First-principles data

Calculations on SrO3 (Aea2, No. 41) with HSE06+BSE yield an EB of the lowest-lying direct exciton of 2.503 eV.